Calculated properties

| Crystal | Space group | System | Theory | Result |
|---|---|---|---|---|
| RbCsO2 | C222_1, No. 20 | - | hybrid DFT (HSE06) | theoretical band gap 3.4 eV |
| Ti2NSb | R3m, No. 160 | - | HSE12 | density of states within about 0.2 eV of the Fermi level 0.291 states/eV per atom; mean Fermi velocity 6.488 10⁵ m/s |
| CdZn3Se2Te2 | Cm | +3.6% biaxial strain in the (001) plane, other dimensions held | DFT-PBEsol | energy relative to the unstrained cell 23.51 meV/atom; mean in-plane stress, positive in tension 3.650 GPa |
| PtSn2Se5S | Cm, No. 8 | - | r2SCAN+rVV10 | formation energy -0.5 eV per atom |
| PtCuTi | P6_3/mmc, No. 194 | - | OFR2 | density of states within about 0.2 eV of the Fermi level 0.744 states/eV per atom |
| Hg3CdSeS2Te | Cm, No. 8 | - | vdW-DF3-opt1 | theoretical band gap 0.0 eV |
| SnNbHf | I4mm, No. 107 | - | DFT (r2SCAN) | density of states within about 0.2 eV of the Fermi level 0.932 states/eV per atom; mean Fermi velocity 2.499 10⁵ m/s; Drude plasma energy (mean over directions) 3.098 eV; Drude plasma energy (in the basal plane) 2.842 eV; Drude plasma energy (along c) 3.556 eV; resistivity times mean free path, ρλ (mean over directions) 14.16 10⁻¹⁶ Ω m² |
| AlRuY | P-62m, No. 189 | - | DFT-PBEsol | density of states within about 0.2 eV of the Fermi level 0.593 states/eV per atom; shear modulus (Hill average) 41.60 GPa; Young's modulus (Hill average) 111.8 GPa; elastic constant C11 164.4 GPa; elastic constant C12 81.55 GPa; elastic constant C13 106.4 GPa |